Simulation summary

compound  symmetry  method  mean distance from the Sn site to its 5 nearest neighbours [Å]
KBiSn2O6  C2/m  GGA-PBE  2.064
Sn2SeTe  C2/m  rev-vdW-DF2  3.063
SrPbZrSnO6  Pm  GGA-PBE  2.068
HfZrSn2O8  Pm  GGA-PBEsol  2.028